First-principles data

Task: estimate the ensemble Monte Carlo (on r²SCAN's valleys corrected by HSE06) result for Zn$_{2}$TeSe (P-4m2).
Answer: average electron velocity over the first 50 nm at 100 kV/cm 3.33 10⁷ cm/s and electron drift velocity at 100 kV/cm 0.72 10⁷ cm/s

Q: What does ensemble Monte Carlo (on r²SCAN's valleys corrected by HSE06, with an input set by hand) give for BaHfN$_{2}$ (P4/nmm) (bands: hse06, direction: fastest, kelvin: 300, field: 100, length: 50, screening: 0.0295) (remark: with an input chosen by hand)?
A: The average electron velocity over the first 50 nm at 100 kV/cm is 1.74 10⁷ cm/s and the electron drift mobility in the field direction from Monte Carlo simulation is 490 cm²/(V s).